Simulation summary

TcRh4 (R-3m) by DFT-r2SCAN => intrinsic resistivity at 300 K 10.1 μΩ cm
Li2IrSi3 (P63/mmc) by DFT-r2SCAN => intrinsic resistivity at 300 K 32.4 μΩ cm
PtCuZn (Cmmm) by DFT-PBEsol => intrinsic resistivity at 300 K 5.4 μΩ cm
SrPd₂Zn₂ (No. 139) by DFT-r2SCAN => intrinsic resistivity at 300 K 11.7 μΩ cm